Computed values

Within PBEsol, the band of the O-H stretch of OH bonded to Si (one mode per cell) at the reacting site before the step O-SiMe3* + ZrCp(NMe2)3 → O-Zr(C5H5)(NMe2)2* + SiMe3(NMe2) (earlier: SiMe3(NMe2) binds at O-H and loses NMe2 as HNMe2) on α-cristobalite SiO2(101) slab bearing 4.9 single silanols (≡Si-OH) per square nanometer of surface (simulation cell of 1.6 nm²) (remark: not checked against measurements) is found to have an integrated IR absorption intensity per cell, polarised along the surface normal of 30 km/mol.

A Si atom (bonded to 3 H and N; Si-N 1.75 Å; one of 2 alike) of intact adsorbed trisilylamine on fluorinated monoclinic HfO2(-111) surface (18.3 F/nm²) (0.76 nm⁻² coverage) was studied in r2SCAN on r2SCAN+rVV10 geometries (remark: the surface is metastable, as it has a lower form; a bond of the surface opens), where its net Bader charge of the silicon atom in the ground state equals 2.74 e, its QTAIM charge of Si in the presence of the core hole, including the hole's charge equals 2.06 e, its screening electrons gained by the adsorbate with the core hole (Bader count, which overstates charge transfer) equals 0.07 and its range of initial-state Si 2p3/2 core-level shifts among like atoms (max − min) equals 0.17 eV.

Within HSE06, interstitial nitrogen complexed with interstitial nitrogen in wurtzite aluminum nitride in P63mc, hexagonal (charge +1, spin 1/2, about C1 symmetry, nucleus: Al with 4 N at 1.87 to 1.88 Å, 2.76 Å from the atom with the most spin) (remark: the isotropic part lacks core polarization) is found to have an isotropic component of the aluminum-27 hyperfine interaction of 28.6 MHz and a ²⁷Al dipolar hyperfine coupling b (A∥ = a_iso + 2b) of 2.75 MHz.